DFT results

## Nb<sub>6</sub>Mn<sub>6</sub>BeGeSi<sub>2</sub>As<sub>2</sub> (P3, no. 143)
r2SCAN results
atomic volume: 15 Å³ per atom

## Mg<sub>3</sub>Zn<sub>2</sub>O<sub>5</sub> (Immm, no. 71)
r2SCAN results
total magnetic moment per atom: 0.0 μB per atom

## FeTiB<sub>2</sub>O<sub>6</sub> (Immm, no. 71)
r2SCAN+U results
largest atomic magnetic moment: 3.51 μ_B
spontaneous magnetization: 0.00 T
magnetic energy difference ΔE = E<sub>other</sub> − E<sub>FM</sub> (lowest-energy other order): -7 meV per magnetic atom

## Fe2CuBe2Al (P4/mmm), (101) surface
r2SCAN results
work function Φ: 4.2 eV